Simulation summary

crystal	space group	case	method	remark	surface energy per unit area [J m⁻²]
ScZr$_{7}$Ru	R3	(01$\bar{1}$2)-oriented surface	r2SCAN	-	1.74
MoB2O6	C2	(001) surface	r2SCAN	-	0.09
cubic aluminium antimonide	-	(100)-oriented surface	r2SCAN+rVV10	-	0.99
Cu2Be13Te14	Pm	(010) surface	r2SCAN	may be polar	0.44
W$_{7}$N	I4/m	(310)-oriented surface	r2SCAN	-	3.01
TiWAs$_{2}$	P$\bar{6}$m2	(20$\bar{2}$3)-oriented surface	PBEsol	-	1.96
Sr$_{7}$Ag$_{3}$	P6$_{3}$mc	(10$\bar{1}$2)-oriented surface	r2SCAN	-	0.46
TiVTc$_{4}$	P4/mmm	(213)-oriented surface	PBEsol	-	3.17
Ba$_{3}$AlO$_{4}$F	I4/mcm	(100)-oriented surface	r2SCAN	-	0.76
HgAsP	P4$_{1}$2$_{1}$2	(113)-oriented surface	r2SCAN	perhaps lowered by a distortion	0.44
GaAl$_{2}$Si$_{2}$As$_{3}$	P6$_{3}$mc	(11$\bar{2}$0)-oriented surface	r2SCAN+rVV10	-	1.09
ScZrTi	P$\bar{6}$m2	(10$\bar{1}$0)-oriented surface	r2SCAN+rVV10	-	1.83
TlGeTe$_{2}$	P2$_{1}$/c	(140)-oriented surface	r2SCAN+rVV10	may be polar	0.29
C2HN3	P63/mcm	(0001) surface	r2SCAN+rVV10	-	0.11
ReB	P$\bar{6}$m2	(11$\bar{2}$1)-oriented surface	r2SCAN	-	3.51
Ta$_{3}$B$_{3}$N	Cmcm	(010)-oriented surface	r2SCAN	-	1.83